| compound | system | theory | remark | O-C bond length in the transition state (breaking bond) [Å] | magnitude of the imaginary vibrational wavenumber at the saddle point, slab kept rigid [cm⁻¹] | net Bader charge of the adsorbate at the transition state [e] | ZPE correction to E_a,fwd [eV] |
|---|---|---|---|---|---|---|---|
| elementary step CO2* → CO* + O* on the Al/Cu-terminated η2-CuAl(001) surface, with cell axes ordered b < c < a | - | rev-vdW-DF2 | - | 1.45 | 82 | -1.62 | -0.04 |
| surface reaction HCOOH* → CHOH* + O* over Rh(111) in the presence of 1.9 adsorbed acac groups per nm² | 1.57 nm² cell, acac: acetylacetonate | rev-vdW-DF2 | the barrier may be too high, as the path starts above the reactants' lowest state | 2.05 | 366 | -0.59 | -0.06 |